Computed values

Crystal  Symmetry  System  Method  Remark  Result  experiment
GaB4As4Sb  No. 82  -  r2SCAN  -  energy of formation 0.0 eV/atom  -
FeBi2  I4/mcm  (101) surface, 10.9 Å film  HSE06  doubtful: it includes the strain energy of another functional's geometry  surface energy 0.3 J/m2  -
RuCo2AlC  No. 123  -  r2SCAN  -  density of states within about 0.4 eV of the Fermi level 0.413 states/eV per atom; spin polarisation near the Fermi level -14.81 %; largest spin moment on one atom 0.889 μB  -
(110)-oriented WSb2S surface  No. 12  12.5 Å film  PET-OMat-S (machine-learned potential)  -  surface energy 0.7 J/m2  -
chalcopyrite AgAlS2  I-42d  Lu substituting for Ag, 1 in 8  PBEsol  doubtful  net spin moment of the cell 1.082 μB; largest spin moment on one atom 0.169 μB  -
(010)-oriented ordered Cd0.5Zn0.5Te surface  No. 26  7.7 Å film  PET-MAD-S 1.6+D3(BJ) (machine-learned potential)  -  surface energy 0.4 J/m2  -
Sc3HfPd4  R-3m  (11-20) surface, 9.3 Å film  SevenNet-0 (machine-learned potential)  -  surface energy 1.0 J/m2  -
Nb2RuAl3  P63/mmc  (10-10) surface, 13.4 Å film  optB88-vdW  doubtful: it includes the strain energy of another functional's geometry  surface energy 1.9 J/m2  -
Ba2AlTaO6  Fm-3m  neutral Ta-on-Al antisite, 40-atom cell, from the pure elements  MACE-MPA-0 (machine-learned potential)  -  defect formation energy 1.4 eV  -
Ti2Sn3Se10  No. 12  -  rVV10  -  energy of formation -0.6 eV/atom  -
PdPS  No. 60  nanosheet, 2 layers  HSE06+D3  -  computed smallest direct gap 2.285 eV  bulk PdPS (Pbcn): optical gap = 1.38 eV (single crystal, 298 K, optical transmission)
KMgZn3Bi3  No. 160  -  PBEsol  doubtful: the cell and its end members may not have kept one structure  energy of mixing from KMg4Bi3 and KZn4Bi3 in the R-3m structure -4.797 meV/atom  -
Ti3Sn  No. 59  -  r2SCAN  -  energy of formation -0.3 eV/atom  -
NaLi2LaBi2  No. 12  neutral vacancy on the bismuth sublattice, 24-atom cell  r2SCAN  -  mean outward shift of the defect site's first shell of neighbours 0.034 Å; largest shift of a host atom 0.139 Å  -
FeCoPtNi  R3m  (11-20) surface, 6.5 Å film  HSE06  -  computed band gap 0.0 eV  -
MgZn6O7  No. 119  -  mBJ  -  computed widest gap near the Fermi level 2.739 eV; computed gap between filled and empty levels 2.739 eV  -
Ba2Mg6In  No. 12  lanthanum substituting for barium, 1 in 8  PBEsol  -  substitution energy 0.2 eV  -
Mg2ScZn  P4mm  -  r2SCAN  -  energy of formation -0.1 eV/atom  -
MgPd3Cu2  -  (10-10) film, about 7 Å thick ({211} on the underlying cubic axes), with Ag for the outermost Cu  HSE06  doubtful  work function 4.4 eV  -
(001)-oriented NbSn surface  No. 63  11.1 Å film  optB88-vdW  doubtful: it includes the strain energy of another functional's geometry  surface energy 1.9 J/m2  -
KNa2P  Pmmn  (010) surface, 12.8 Å film  PBEsol+D3(BJ)-ATM  -  surface energy 0.6 J/m2  -
(11-20)-oriented NiF3 surface  No. 148  4.8 Å film  HISS  -  ionization energy 11.8 eV  -
Pb2CdSn3S6  No. 2  neutral vacancy on the tin sublattice (5-fold site), 36-atom cell, from the pure elements  r2SCAN  doubtful: it includes the strain energy of another functional's geometry  defect formation energy 0.7 eV  -
(001)-oriented YInGaN3 surface  No. 4  10.6 Å film  HSE06  -  ionization energy 4.2 eV  -
Y3Sb2Te  -  (10-10) film, about 11 Å thick ({211} on the underlying cubic axes)  HSE06  -  density of states within about 0.2 eV of the Fermi level 0.542 states/eV per atom  -
Y2NiZn  P4/mmm  -  SevenNet-0 (machine-learned potential)  -  lowest optical phonon at the zone centre (negative if imaginary) 74.06 cm⁻¹  -
(001)-oriented Ta2Mn surface  No. 139  4.8 Å film  r2SCAN+rVV10  -  density of states within about 0.2 eV of the Fermi level 1.021 states/eV per atom; spin polarisation near the Fermi level 18.81 %; largest spin moment on one atom 0.858 μB  -
NiGaAlO4  No. 74  cadmium substituting for gallium, 1 in 4  HSE06  not the ground state  computed widest gap near the Fermi level 2.604 eV; computed gap between filled and empty levels 0.000 eV; net spin moment of the cell 7 μB; largest spin moment on one atom 1.685 μB  -
(110)-oriented Sn3Se4 surface  No. 12  11.5 Å film  r2SCAN  -  mean distance to the nearest neighbour 2.651 Å; distance between the film's outermost nuclei 10.15 Å; shortest distance between two atoms 2.550 Å  -
(11-20)-oriented NaBC surface  No. 194  4.2 Å film  LDA  -  ionization energy 3.5 eV  -
(11-20)-oriented Ti4N3 surface  No. 166  4.5 Å film  HSE06  -  work function 3.0 eV  -
Co3Sn2  No. 12  cadmium substituting for tin (6-fold site), 1 in 12  PBEsol  doubtful: it relaxed to a cell whose proportions differ from the given one's by over 8%  density of states within about 0.4 eV of the Fermi level 1.266 states/eV per atom; spin polarisation near the Fermi level -41.42 %; net spin moment of the cell 9.942 μB; largest spin moment on one atom 1.044 μB  -